{"formula": "TaN", "sg": "P-6m2", "case": "cleavage through a sheet of Cl on N sites in the (10-10) plane, WC-type structure, 2.95 Cl per nm² or 1 per 4 primitive cells of the plane, neutral cell, cut between atomic planes 1.70 Å apart, with N outermost on one side and Ta on the other", "xc": "PBEsol on rescaled r2SCAN geometries", "remark": "not checked against measurements; may be of another magnetic state; the clean faces are a reconstruction, which may need heat to form", "change in relaxed work of separation per Cl atom (bulk-to-surface segregation energy, negative if embrittling) [eV]": -5.21, "relative shift of the relaxed separation work from the pure-crystal value [%]": -59.2, "relaxed W_sep (total for the two surfaces) [J m⁻²]": 1.715}